Calculated properties

With rVV10, we obtain for In3GaSe2S2 in Cm (at 3 GPa) a V/N of 23 Å^3/atom.

Calculations on Zr6Ti4CuAg in I4/mmm with SCAN+rVV10 yield a V/N of 20 Å^3/atom.

With r2SCAN meta-GGA, we obtain for ordered In0.5Ga0.5As0.5Sb0.5 in I2_12_12_1, orthorhombic a V/N of 29 Å^3/atom.

Calculations on PdAg2F6 in P-31m, trigonal with DFT (PBEsol) yield a V/N of 14 Å^3/atom.